Computed values

PET-OMat-S (machine-learned potential) predicts that CeN(110) in Fm-3m (3.5 Å film) has a surface energy γ of 0.9 J/m^2.